We ran r²SCAN on Hg2Ta2O7 (Imma) (remark: without LO-TO splitting) and found that its highest optical phonon frequency at Γ is 942 cm-1. When NaI3Br3 (P1) is calculated with r²SCAN+rVV10, the atomic volume is 35 Å³ per atom. When HfMoBeSi (Amm2) is calculated with LDA, the atomic volume is 14 Å³ per atom. We ran a learned potential, on a structure that the potential relaxed and DFT didn't on Ti4MoTc (C2/m) and found that its equilibrium volume V0 from ML force field relaxation only (no DFT relaxation) is 16.08 Å³ per atom, its ΔEf with both energy and relaxation from an ML potential instead of DFT is -0.161 eV atom⁻¹ and its MLIP energy above competing phases (MLIP-relaxed structure, no DFT relaxation) is 48 meV atom⁻¹. When NH4In2I3 (P-42m) is calculated with r²SCAN, the ion-clamped dielectric constant (r²SCAN) is 5.76. When NbS2I2 (P-1) is calculated with r²SCAN+rVV10, the total magnetic moment per atom is 0.0 μB per atom. When NaInSe2 (R-3m) (temperature: 600, carriers: electrons, doping: 19) is calculated with AMSET in r²SCAN with spin-orbit coupling, the S (AMSET, ne = 10¹⁹ cm⁻³, T = 600 K) is -355 uV/K. When HgSO4 (Pmn21) is calculated with r²SCAN, the electron Fröhlich coupling constant α is 2.60, the large electron polaron binding energy is 97.5 meV, the average LO phonon energy is 36 meV, the optical dielectric constant entering the Fröhlich polaron model is 3.58 and the total (electronic + ionic) dielectric constant used for polaron modeling is 12.1.